crystal, space group, case, functional, remark, result
excess Ir atom in non-crystalline Hf2Si2O5N2, -, mean over cells' lowest sites, r2SCAN, not checked against measurements; a learned potential made the glass, transition level ε(3+/+) measured from the VBM 0.73 eV; transition level ε(+/0) measured from the VBM 1.57 eV; transition level ε(0/−) measured from the VBM 1.89 eV
"interstitial Pt impurity in hydrogenated silicon carbonitride dielectric (amorphous SiCN:H, [H] = 39 at.%)", -, mean over cells' lowest sites, HSE06 on r²SCAN geometries, not checked against measurements; the glass is a bond-switching model, transition level ε(2+/0) measured from the VBM 0.97 eV; transition level ε(0/−) measured from the VBM 3.68 eV
α-Al2O3, R-3c, "defect pair of an oxygen vacancy and substitutional germanium on the aluminum site, net spin 0 μB at charge +3 and 1 μB at charge +2, in a metastable form at charge +3", HSE06, one charge is never the lowest (negative U); the pair isn't bound at some charges, transition level ε(3+/2+) measured from the VBM 2.29 eV; transition level ε(3+/2+) measured down from the CBM 5.83 eV
Al2SbAs, P-4m2, "interstitial Mo, an ordered alloy", r²SCAN+rVV10 with HSE06 band edges, "a lower state may be missing; spin-orbit coupling matters here, and is left out; less sure for a partly filled d or f shell", transition level ε(+/0) measured from the VBM 0.84 eV; transition level ε(+/0) measured down from the CBM 0.49 eV
ordered Mg0.5Zn0.5Se, P-4m2, "substitutional phosphorus on the selenium site, an ordered alloy", HSE06, a charge may not be stable; the host's gap may be too narrow; not checked against measurements, transition level ε(3+/2+) measured from the VBM 0.13 eV; transition level ε(3+/2+) measured down from the CBM 2.81 eV; transition level ε(2+/+) measured from the VBM 0.21 eV; transition level ε(2+/+) measured down from the CBM 2.73 eV; transition level ε(+/0) measured from the VBM 0.39 eV; transition level ε(+/0) measured down from the CBM 2.55 eV
4H-SiC, P63mc, "Al on Si's site next to B on Si's site, in its lowest form at each charge", r2SCAN, not checked against measurements, transition level ε(0/−) measured from the VBM 0.29 eV; pressure derivative of the (0/-1) level position above the valence-band maximum 6 meV/GPa; linear pressure coefficient of E_CBM − ε(0/-1) -4 meV/GPa
alpha-quartz GeO2, P3121, Pb on Ge's site, r²SCAN with HSE06 band edges + a polaron self-interaction correction, "spin-orbit coupling matters here, and is left out; the host's gap may be too narrow", transition level ε(+/0) measured from the VBM 1.14 eV; transition level ε(+/0) measured down from the CBM 4.34 eV
rhombohedral TiBaO3, -, substitutional gold on the barium site, DD-RSH-CAM, "spin-orbit coupling matters here, and is left out; less sure for a partly filled d or f shell; this method missed its lab check", transition level ε(+/−) measured from the VBM 2.44 eV; transition level ε(+/−) measured down from the CBM 2.75 eV